{"compound": "a-InGaZnO4 cooled at a rate of 270 × 10¹² K/s", "system": "In atom (bonded to 6 O; 3.31 Å from the defect) at interstitial H (charge -1; as H on metal; nearest metals Ga at 1.5 Å, Zn at 2.5 Å, In at 2.6 Å, Zn at 2.9 Å and In at 3.3 Å)", "method": "HSE06 on r2SCAN geometries", "remark": "such values missed their lab check, which had only other elements; a learned potential made the glass; usually not the lowest form at this charge", "quadrupole coupling C_Q of ¹¹⁵In [MHz]": 288}